Simulation summary

r2SCAN predicts that Zn<sub>2</sub>LaBaSi<sub>2</sub> (P-3m1, trigonal) has a bulk modulus of 62 GPa.
r2SCAN gives Sc<sub>4</sub>Mg<sub>3</sub>N<sub>6</sub> (R-3m, rhombohedral) a calculated density of 3.68 g/cm3, an E<sub>hull</sub> (compound itself excluded from the hull) of 199 meV/atom and an energy of cohesion of 5.34 eV atom⁻¹.
r2SCAN predicts that AcTcGe3 (Pm-3n) has a V/N of 20.7 A^3/atom.
r2SCAN predicts that Os<sub>3</sub>Re (P6<sub>3</sub>/mmc, hexagonal) has a net magnetic moment μ of 0.00 μB/atom.
HSE06, as a correction to r2SCAN+rVV10 predicts that ScBiO<sub>4</sub>(101) (P2/c, monoclinic) (remark: about 1.5 eV less on a face of like energy) has an ionisation potential at the HSE06 level of 8.07 eV and a hybrid-functional (HSE06) electron affinity at the most stable facet of 5.15 eV.
r2SCAN gives CdSb2O4 (P42/mbc) a V/N of 17.8 A^3/atom.
r2SCAN gives SnGaHf<sub>2</sub>B<sub>2</sub> (Imm2, orthorhombic) a bulk modulus of 139 GPa.
r2SCAN gives Au<sub>3</sub>Ti<sub>2</sub>C (P6<sub>3</sub>/mmc, hexagonal) a formation energy of -0.55 eV atom⁻¹.
HSE06 predicts that Mo<sub>2</sub>Co<sub>2</sub>Cs<sub>4</sub>N<sub>7</sub> (P-1, triclinic) has a computed minimum direct band gap of 1.52 eV.
r2SCAN predicts that SmAl4C3N (P21/m) has a calculated density of 4.64 g/cm3 and an E<sub>hull</sub> (compound itself excluded from the hull) of 45 meV/atom.
r2SCAN predicts that ordered Mg<sub>0.5</sub>Zn<sub>0.5</sub>HfAl<sub>4</sub> (Pmm2, orthorhombic) has a formation energy of -0.26 eV atom⁻¹.
r2SCAN gives Ta<sub>4</sub>Ti<sub>2</sub>CaN<sub>10</sub> (Amm2, orthorhombic) an E<sub>hull</sub> (compound itself excluded from the hull) of 46 meV/atom.
HSE06 predicts that BeTl<sub>3</sub>Cl<sub>5</sub> (I4/mcm, tetragonal) has a computed E<sub>gap</sub> of 4.45 eV.
r2SCAN gives Zr3Ir3SiP2 (P-62m) a calculated density of 11.15 g/cm3, an energy of cohesion of 6.77 eV atom⁻¹ and a total density of states (TDOS) at E<sub>F</sub> of 0.468 per eV per atom.
r2SCAN gives Si<sub>25</sub>C<sub>23</sub> (P3m1, trigonal) a G-modulus of 187 GPa and a Young modulus of 435 GPa.
r2SCAN predicts that the (0001) surface of CaV17B36 (P6/mmm) has a vacuum work function of 3.11 eV.
r2SCAN+rVV10 predicts that CaSiS<sub>3</sub> (C2/c, monoclinic) has a V/N of 22.6 A^3/atom.
r2SCAN+rVV10 predicts that Cu4Te2SeS (I-42m) has a G-modulus of 15 GPa and a Young modulus of 41 GPa.
r2SCAN gives ZrYB<sub>4</sub> (P6/mmm, hexagonal) a calculated density of 5.55 g/cm3, an E<sub>hull</sub> (compound itself excluded from the hull) of -6 meV/atom, an energy of cohesion of 6.61 eV atom⁻¹ and a total density of states (TDOS) at E<sub>F</sub> of 0.23 per eV per atom.
r2SCAN predicts that Bi<sub>2</sub>Zr<sub>10</sub>Sr<sub>2</sub>N<sub>5</sub> (I-4m2, tetragonal) has a net magnetic moment μ of 0.00 μB/atom.
r2SCAN+rVV10 gives the (102) surface of AgCuBeSiTe4 (I-4) a γ<sub>surf</sub> of 0.54 J/m².
r2SCANh predicts that AgBa<sub>2</sub>Li<sub>2</sub>AsTe<sub>2</sub> (P6<sub>3</sub>/mmc, hexagonal) has a net magnetic moment μ of 0.00 μB/atom.
HSE06 predicts that Mo<sub>8</sub>Pb<sub>7</sub>KO<sub>32</sub> (P-4, tetragonal) has a net magnetic moment μ of 0.02 μB/atom.
LDA gives NiCu<sub>2</sub>Ge (Pmmn, orthorhombic) a net magnetic moment μ of 0.00 μB/atom.